Computed values

## initially bare wurtzite ZnO(10$\bar{1}$0) slab with 4.5 adsorbed HF per nm², removal of one surface atom as ZnF2(g), 1.34 nm² slab cell
rev-vdW-DF2//r2SCAN+rVV10 results
remark: not checked against measurements; a rebuilt layer, which a real surface needn't reach; an upper bound
removal energy (at the easiest site found, with any ligands taken from the surface): 3.99 eV

## rearranged form of amorphous Si3N4 with F and NH, after replacing 0.9 N per nm² by 3 F each, removal of one surface atom as SiF4(g), 1.16 nm² cell
rev-vdW-DF2//r2SCAN+rVV10 results
remark: not checked against measurements; an upper bound; one patch of a glass that a learned potential made
removal energy (at the easiest site found, with any ligands taken from the surface): 5.12 eV

## initially bare Al(111), after adsorbing 10.9 Br per nm², removal of one surface atom as AlBr3(g), 0.83 nm² cell
RPBE//r2SCAN+rVV10 results
remark: not checked against measurements; a rebuilt layer, which a real surface needn't reach; an upper bound
removal energy (at the easiest site found, with any ligands taken from the surface): -0.60 eV

## clean p(2×2)-reconstructed Ge(100) surface with asymmetric (buckled) dimers after uptake of 3.1 H atoms/nm², removal of one surface atom as GeH(g), 1.28 nm² slab cell
HSE06//r2SCAN+rVV10 results
remark: not checked against measurements; an upper bound
removal energy (at the easiest site found, with any ligands taken from the surface): 5.22 eV

## initially clean m-HfO$_2$($\bar{1}$11) with an adsorbed HBr density of 1.5 × 10¹⁴ cm⁻², removal of one surface atom as H2O(g), 1.31 nm² slab cell
HSE06//r2SCAN+rVV10 results
remark: not checked against measurements; an upper bound
removal energy (at the easiest site found, with any ligands taken from the surface): 2.51 eV

## amorphous InGaZnO$_4$ with OH (rearranged, 1.7 HCl adsorbed per nm²), removal of one surface atom as H2O(g), 1.16 nm² slab cell
r2SCAN+rVV10 results
remark: not checked against measurements; a rebuilt layer, which a real surface needn't reach; an upper bound; one patch of a glass that a learned potential made
removal energy (at the easiest site found, with any ligands taken from the surface): 1.09 eV

## initially bare Si(100), with buckled dimers (p(2×2)), after adsorbing 1.7 Cl per nm², removal of one surface atom as SiCl2(g), 1.18 nm² cell
r2SCAN+rVV10 results
remark: not checked against measurements; an upper bound
removal energy (at the easiest site found, with any ligands taken from the surface): 5.39 eV

## initially clean Cu(111) after adsorption of 13.7 F atoms per nm², removal of one surface atom as Cu(g), 0.66 nm² slab cell
rev-vdW-DF2//r2SCAN+rVV10 results
remark: not checked against measurements; a rebuilt layer, which a real surface needn't reach; an upper bound
removal energy (at the easiest site found, with any ligands taken from the surface): 3.83 eV

## initially unpassivated TiN(100) with oxygen adsorbed to an areal density of 16.8 atoms/nm², removal of one surface atom as NO(g), 0.71 nm² slab cell
rev-vdW-DF2//r2SCAN+rVV10 results
remark: not checked against measurements; a rebuilt layer, which a real surface needn't reach; an upper bound; the slab may be too thin
removal energy (at the easiest site found, with any ligands taken from the surface): 5.47 eV

## initially clean Au(100) after adsorption of 8.9 Br atoms per nm², removal of one surface atom as AuBr3(g), 1.34 nm² slab cell
r2SCAN+rVV10 results
remark: not checked against measurements; a rebuilt layer, which a real surface needn't reach; an upper bound
removal energy (at the easiest site found, with any ligands taken from the surface): 2.40 eV

## initially clean m-ZrO$_2$($\bar{1}$11) with an adsorbed HF density of 6.8 × 10¹⁴ cm⁻², removal of one surface atom as H2O(g), 1.33 nm² slab cell
rev-vdW-DF2//r2SCAN+rVV10 results
remark: not checked against measurements; a rebuilt layer, which a real surface needn't reach; an upper bound
removal energy (at the easiest site found, with any ligands taken from the surface): 1.32 eV

## initially bare Si0.5Ge0.5(100), with buckled dimers (p(2×2)), after adsorbing 6.5 Br per nm², removal of one surface atom as SiBr(g), 1.23 nm² slab cell
HSE06//r2SCAN+rVV10 results
remark: not checked against measurements; an upper bound; one random arrangement of the alloy
removal energy (at the easiest site found, with any ligands taken from the surface): 5.19 eV

## initially clean Mo(100) after adsorption of 1.3 F atoms per nm², removal of one surface atom as Mo(g), 0.79 nm² slab cell
RPBE//r2SCAN+rVV10 results
remark: not checked against measurements; a rebuilt layer, which a real surface needn't reach; an upper bound; r2SCAN+rVV10's magnetism here may be an artefact
removal energy (at the easiest site found, with any ligands taken from the surface): 5.84 eV

## amorphous Al$_2$O$_3$ with OH (rearranged, 1.8 HF adsorbed per nm²), removal of one surface atom as H2O(g), 1.11 nm² slab cell
rev-vdW-DF2//r2SCAN+rVV10 results
remark: not checked against measurements; a rebuilt layer, which a real surface needn't reach; an upper bound; one patch of a glass that a learned potential made
removal energy (at the easiest site found, with any ligands taken from the surface): 0.66 eV

## fluorinated rutile SnO2(110), with 4.7 terminal F and 4.7 bridging F per nm², after replacing 1.6 O per nm² by 2 F each, removal of one surface atom as SnF4(g), 1.29 nm² cell
RPBE//r2SCAN+rVV10 results
remark: not checked against measurements; a rebuilt layer, which a real surface needn't reach; an upper bound; sensitive to the slab's thickness
removal energy (at the easiest site found, with any ligands taken from the surface): 0.87 eV

## α-quartz SiO2(0001) with 9.7 geminal silanols per nm², after adsorbing 2.8 HF per nm², removal of one surface atom as SiF4(g), 1.44 nm² cell
rev-vdW-DF2//r2SCAN+rVV10 results
remark: not checked against measurements; an upper bound
removal energy (at the easiest site found, with any ligands taken from the surface): 12.46 eV

## 4H-SiC(0001), with one H on each top Si atom, after adsorbing 24.4 O per nm², removal of one surface atom as SiO(g), 0.98 nm² slab cell
HSE06//r2SCAN+rVV10 results
remark: not checked against measurements; a rebuilt layer, which a real surface needn't reach; an upper bound; on the hexagonally stacked one of this polytype's two terraces
removal energy (at the easiest site found, with any ligands taken from the surface): 8.54 eV

## initially unpassivated InP(110) with chlorine adsorbed to an areal density of 16.3 atoms/nm², removal of one surface atom as InCl(g), 1.47 nm² slab cell
rev-vdW-DF2//r2SCAN+rVV10 results
remark: not checked against measurements; a rebuilt layer, which a real surface needn't reach; an upper bound
removal energy (at the easiest site found, with any ligands taken from the surface): 2.19 eV

## initially bare bixbyite In2O3(111), after adsorbing 10.1 HF per nm², removal of one surface atom as H2O(g), 1.78 nm² cell
rev-vdW-DF2//r2SCAN+rVV10 results
remark: not checked against measurements; a rebuilt layer, which a real surface needn't reach; an upper bound
removal energy (at the easiest site found, with any ligands taken from the surface): 0.91 eV

## initially bare Pt(111), after adsorbing 5.0 Cl per nm², removal of one surface atom as PtCl2(g), 0.80 nm² cell
rev-vdW-DF2//r2SCAN+rVV10 results
remark: not checked against measurements; an upper bound
removal energy (at the easiest site found, with any ligands taken from the surface): 4.21 eV

## La$_2$O$_3$ (0001) facet (hexagonal phase, hydroxylated with OH, rearranged) with Br in place of OH at an areal density of 10.0 nm⁻², removal of one surface atom as LaBr3(g), 1.20 nm² slab cell
HSE06//r2SCAN+rVV10 results
remark: not checked against measurements; a rebuilt layer, which a real surface needn't reach; an upper bound
removal energy (at the easiest site found, with any ligands taken from the surface): 3.06 eV

## initially unpassivated RuAl(110) with oxygen adsorbed to an areal density of 8.0 atoms/nm², removal of one surface atom as RuO4(g), 1.00 nm² slab cell
rev-vdW-DF2//r2SCAN+rVV10 results
remark: not checked against measurements; a rebuilt layer, which a real surface needn't reach; an upper bound; r2SCAN+rVV10's magnetism here may be an artefact
removal energy (at the easiest site found, with any ligands taken from the surface): 13.52 eV

## hydroxylated anatase TiO2(001), with 4.7 terminal OH per nm², after replacing 4.7 OH per nm² by Cl, removal of one surface atom as TiCl4(g), 1.28 nm² cell
r2SCAN+rVV10 results
remark: not checked against measurements; an upper bound
removal energy (at the easiest site found, with any ligands taken from the surface): 4.74 eV

## AlN(10-10), with one OH on each top Al and one H on each top N, after adsorbing 6.5 HF per nm², removal of one surface atom as NH3(g), 0.93 nm² slab cell
r2SCAN+rVV10 results
remark: not checked against measurements; a rebuilt layer, which a real surface needn't reach; an upper bound; the starting surface has a lower form
removal energy (at the easiest site found, with any ligands taken from the surface): 0.49 eV

## bromine-modified NiSi(010) (initially bare, 7.1 adsorbed Br/nm², Pnma indexing with b as the smallest lattice constant), removal of one surface atom as Ni(g), 1.13 nm² slab cell
RPBE//r2SCAN+rVV10 results
remark: not checked against measurements; a rebuilt layer, which a real surface needn't reach; an upper bound; the starting surface has a lower form
removal energy (at the easiest site found, with any ligands taken from the surface): 4.86 eV